First-principles data

We ran BLYP on Fe2PtPd [Pmmm] (remark: doubtful: it includes the strain energy of another functional's geometry) and found that its formation energy is -0.09 eV per atom.

We ran DFT (r2SCAN) on Zr3HfTi4Si8 [Pmm2] (remark: doubtful: it includes the strain energy of another functional's geometry) and found that its formation energy is -0.50 eV per atom.